Simulation summary

| Formula | Symmetry | Theory | Result |
|---|---|---|---|
| La4SbTeSe2 | Imma, orthorhombic | r2SCAN+rVV10 | volume 31.1 Å³/atom |
| Sb16S3 | R-3m, rhombohedral | r2SCAN+rVV10 | shortest Sb–S bond length 2.76 Å; NN Sb–Sb separation 2.89 Å |
| PuK2CsCl6 | R3, rhombohedral | r2SCAN+U | size of the spin moment per plutonium atom with spin-orbit interaction included 4.56 μB; total spin magnetic moment with spin-orbit coupling 4.85 μB per formula unit |
| TiSc3Mg2S8 | R-3m, rhombohedral | HSE06 | calculated energy gap 1.73 eV |
| Co2Fe7 | P-3m1, trigonal | r2SCAN | n(Fe 3d) per atom summed over filled states 6.8; barycentre of the filled part of the Fe 3d band referenced to the Fermi energy -2.45 eV; n(Co 3d) per atom summed over filled states 7.8; barycentre of the filled part of the Co 3d band referenced to the Fermi energy -2.58 eV |
| Sc4Mg3Ni | P4/mmm | r2SCAN | DOS at EF 0.78 per eV per atom |
| Bi2SrS4 | Pnma, orthorhombic | HSE06 | calculated direct band gap 2.18 eV; bandgap calculated with spin–orbit coupling (SOC) 1.35 eV; calculated SOC-corrected minimum direct gap 1.35 eV |
| Zr6PtN4 | Cmcm, orthorhombic | r2SCAN | lightness (L*) 81; redness (a*) 0.00; CIELAB b* 8; C* (CIELAB color) 8 |
| K2NF7 | P-1 | r2SCAN | μ_0M_s 0.13 T |
| Na2Cu(CO3)2·3H2O | P21/c | r2SCAN+U+rVV10 | average QTAIM atomic volume of Na 8.1 Å^3; average QTAIM atomic volume of Cu 10.2 Å^3; average QTAIM atomic volume of H 1.9 Å^3; average QTAIM atomic volume of C 3.3 Å^3; average QTAIM atomic volume of O 16.7 Å^3 |
| SrB2O4 (strontium metaborate) | Cccm, orthorhombic | HSE06 | calculated energy gap 6.82 eV |
| Sn3RuLa5 | P6_3/mcm, hexagonal | r2SCAN | formation enthalpy -0.72 eV atom⁻¹ |